r²SCAN ΔSCF on r²SCAN+rVV10 geometries predicts that a surface Rh atom (bonded to 9 Rh, and to F of the adsorbate; level with the adsorbate-free surface's top heavy atom; one of 5 alike) beside reacted SF6 (split into F3S (on Rh) and 3 × F (on Rh)) on clean (111) surface of rhodium (adsorbed at an areal density of 1.01/nm²) (remark: its lab check passed, but had no case like this; other products may be lower) has a core-level Rh 3d5/2 binding energy (from the Fermi level, calibrated to one measured line) of 306.85 eV, a core-level Rh 3d5/2 binding-energy shift (relative to the substrate's own line) of -0.37 eV, an initial-state part of the Rh 3d5/2 shift (relative to the substrate's own line) of -0.38 eV and a final-state (screening) part of the Rh 3d5/2 shift (relative to the substrate's own line) of 0.01 eV.
B3LYP-D4/C-PCM with no outer waters predicts that [MoO(OH)<sub>4</sub>]⁻(aq) (distorted square pyramidal, doublet) has a O-H bond length of the most positive H of 0.971 Å, a zero-point energy of 145.7 kJ/mol and a coordination number of Mo of 5.
rev-vdW-DF2//r²SCAN+rVV10 gives the reaction SiMe3(NEt2) → SiMe3* + NEt2* (SiMe3(NEt2) = (diethylamino)trimethylsilane) on bare copper(111) (in-plane cell area 0.88 nm²) (remark: not checked against measurements) a reaction energy (from the separated reactants to the adsorbed products, with the surface annealed) of -0.19 eV.
LAK on r²SCAN geometries gives a Zn atom (neighbours O at 1.88 and 1.98 Å; H at 1.60 Å; nearest metal In at 2.74 Å; 1.6 Å from the defect) at an O vacancy holding one H (charge 0; as H on metal; the missing O was bonded to 2 In, 1 Ga and 1 Zn; nearest metals Zn at 1.6 Å, In at 2.1 Å, In at 2.7 Å, Ga at 3.2 Å and Zn at 3.5 Å) in amorphous InGaZnO4 of low density (5.53 g/cm³) (remark: not checked against measurements; a learned potential made the glass; the isotropic part lacks core polarization; this form is never the stable one in HSE06) an isotropic ⁶⁷Zn hyperfine coupling of -72.1 MHz, a principal ⁶⁷Zn hyperfine value (smallest in size) of -60.1 MHz, a principal ⁶⁷Zn hyperfine value (middle in size) of -71.6 MHz and a principal ⁶⁷Zn hyperfine value (largest in size) of -84.7 MHz.